First-principles data

According to GGA-PBE, the neutral ruthenium vacancy (site 1 of 2) in Ru4Ge3C (R3) (32-atom cell) has a largest displacement magnitude among host-lattice atoms of 0.328 angstrom.
At the r²SCAN level, substitutional arsenic on the germanium site in SrPd2Ge2 (I4/mmm) (25% As) shows an average DOS within approximately ±0.4 eV of the Fermi level of 0.500 states/eV per atom.